Simulation summary

Mn₄Fe₄Co (space group I4/mmm) was studied in MS0, where its average DOS within approximately ±0.4 eV of the Fermi level equals 0.607 states/eV per atom, its spin polarization around the Fermi energy equals 1.24 % and its largest single-site spin moment (m_max) equals 2.338 Bohr magnetons.
A Si-on-As substitution (site 3 of 5) in ordered In₀.₇₅Ga₀.₂₅As₀.₆₂₅Sb₀.₃₇₅ (space group Pm) (sublattice concentration 1/10) was studied in HSE06 hybrid DFT, where its computed E_gap (HOMO-LUMO) equals 0.000 eV.
Within r2SCAN meta-GGA, a neutral B vacancy in CaRu₂BGe₂ (space group P4/mmm) (24-site supercell, all Δμ = 0 relative to the elemental phases) is found to have a formation enthalpy of -0.79 eV.
Within WC, the Ag₇In₃ (100) surface (space group C2/m) (14.6 Å thick) (remark: doubtful: it includes the strain energy of another functional's geometry) is found to have a surface formation energy of 1.02 J m⁻².